DFT results

compound, system, functional, remark, result
clean NiAl(110) with adsorbed NH, 1.08 intact molecules per nm², rev-vdW-DF2, -, shortest bond from adsorbate N to surface Al 1.89 Å
N2H4 on amorphous Al2O3 with 7.2 OH/nm², 0.90 intact molecules per nm², r2SCAN+rVV10, "one small patch, and a learned potential made the glass; the surface is metastable, as it has a lower form", "shortest bond from adsorbate N to surface Al 2.07 Å; shortest H-bond distance r(H···O), adsorbate N-H donor 2.05 Å; maximum change in N–N bond length upon adsorption 0.010 Å; maximum change in N–H bond length upon adsorption 0.007 Å"
Al(Me-amd)(C2H5)2 adsorbed on Al-terminated θ-CuAl2(001), "Me-amd: N,N'-dimethylacetamidinate", rev-vdW-DF2, -, "shortest N–Al bond length between adsorbate and surface 1.95 Å; shortest C–Al bond length between adsorbate and surface 2.11 Å; r_max(Al–C), adsorbate-internal bonds 2.51 Å; longest C-C bond length in the adsorbate 1.54 Å; internal Al-N bond length of the adsorbate 1.98 Å; r_max(C–N), adsorbate-internal bonds 1.54 Å"